Simulation summary

Crystal & Space group & Method & Absorption of a small sphere in water (400 to 700 nm) [μm²/μm³] & Absorption of a small sphere in water (700 to 1350 nm) [μm²/μm³] \\
\hline
V$_{3}$Mn$_{2}$Al$_{3}$ & Immm, No. 71 & r2SCAN & 12 & 5.4 \\
Sr4Ag2O & I4/mmm & r2SCAN & 45 & 8.6 \\
Ba$_{2}$Pd$_{4}$Sn$_{3}$ & Cmce, No. 64 & r2SCAN & 24 & 7.2 \\
V$_{2}$Rh$_{3}$Pd & Cmmm, No. 65 & r2SCAN & 7.3 & 2.3 \\
NbCoPt$_{2}$ & P4/mmm, No. 123 & r2SCAN & 8.2 & 3.1 \\
Nd$_{6}$Mg$_{23}$C & Fm$\bar{3}$m, No. 225 & r2SCAN & 13 & 4.0 \\
EuCu2Ga3 & P6/mmm & r2SCAN & 16 & 4.7 \\
Zn$_{5}$Al$_{2}$ & P4/mbm, No. 127 & r2SCAN & 5.0 & 1.4 \\
SrRh$_{2}$GeAs & I4mm, No. 107 & r2SCAN & 19 & 5.9 \\
CaPdZnAl & R3m, No. 160 & r2SCAN & 42 & 4.6 \\
Sr3Pd4Si4 & Immm & r2SCAN & 32 & 8.6 \\
dimolybdenum phosphide & P2$_{1}$/m, No. 11 & r2SCAN & 8.8 & 3.3 \\
MgTiPt$_{4}$Zn$_{2}$ & P4/mmm, No. 123 & r2SCAN & 13 & 5.7 \\
Nb6WAl & Amm2 & r2SCAN & 12 & 3.0 \\
MoNi3 & Pmmn & r2SCAN & 6.6 & 2.5 \\
Ta$_{14}$WIr & Cmmm, No. 65 & r2SCAN & 14 & 4.9 \\
Y$_{2}$NiIn$_{3}$ & Pmm2, No. 25 & r2SCAN & 18 & 5.3 \\
YbPdGe$_{2}$ & Immm, No. 71 & r2SCAN & 18 & 5.9 \\
Y$_{2}$RhBi & P2$_{1}$/m, No. 11 & r2SCAN+rVV10 & 15 & 4.9 \\
CuPt2Te4 & Cmmm & r2SCAN+rVV10 & 19 & 3.8 \\
AgGaAl2 & C2/c & r2SCAN & 6.6 & 1.6 \\
Y$_{3}$Rh$_{2}$Au & P4/mmm, No. 123 & r2SCAN & 26 & 6.5 \\
V$_{2}$WRh$_{9}$ & P4/mmm, No. 123 & r2SCAN & 5.8 & 2.0 \\
Pd2TiTe6 & C2/m & r2SCAN+rVV10 & 15 & 5.1 \\
K & Cmcm & r2SCAN & 89 & 11 \\
LaCuGa & C2/m, No. 12 & r2SCAN & 18 & 6.0 \\
HfAgAu6 & C2/m & r2SCAN & 16 & 5.2 \\
Ba$_{2}$LaMg$_{9}$ & R$\bar{3}$m, No. 166 & r2SCAN & 22 & 5.2 \\
Hf3ZrAl2 & Fmm2 & r2SCAN & 16 & 6.8 \\
ThPdIn & P-62m & r2SCAN & 17 & 4.1 \\
Ca$_{2}$Pt$_{3}$Ge$_{2}$ & C2/m, No. 12 & r2SCAN & 20 & 6.4 \\
Ta$_{6}$PtIn & Pm$\bar{3}$, No. 200 & r2SCAN & 12 & 3.1 \\